Simulation summary

formula & symmetry & case & theory & remark & result \\
\hline
wurtzite AlN & P63mc & P on Al's site, net spin 1 μB at charge +1 and 0 μB at charge 0, in a metastable form at charge 0 & DD-r2SCAN & one charge is never the lowest (negative U); one vibration describes it poorly; from an extrapolated curve; such barriers missed their lab check, and real ones can be far lower & classical barrier for hole capture at charge state 0 (configuration-coordinate diagram) 1.62 eV \\
a-InGaZnO (In:Ga:Zn = 1:2:1) & - & Zn atom (bonded to 3 O; to 4 O without the defect; 3.24 Å from the defect) at an O vacancy (charge +2; the missing O was bonded to 2 Ga and 1 Zn; nearest metals Ga at 1.9 Å, Zn at 2.3 Å, Ga at 2.6 Å, Zn at 3.2 Å and Zn at 3.2 Å) & r2SCAN meta-GGA & such values missed their lab check; a learned potential made the glass & C_Q(⁶⁷Zn) 52.8 MHz; EFG asymmetry parameter η 0.14 \\